| formula | space group | case | functional | remark | surface energy σ [J/m2] |
|---|---|---|---|---|---|
| MnAuAg | I4mm | (110) facet, 11.8 Å film | MS-PBEl | doubtful: it includes the strain energy of another functional's geometry | 1.0 |
| ScNiCu | Cmcm | (100) facet, 3.9 Å film | r²SCAN+rVV10 | - | 2.0 |
| Sr2MgZn | P4/mmm | (110) surface, 8.2 Å film | rev-vdW-DF2 | doubtful: it includes the strain energy of another functional's geometry | 0.6 |
| V₂CS | R3̄m | (112̄0) facet, 9.1 Å film | r2SCAN | - | 2.2 |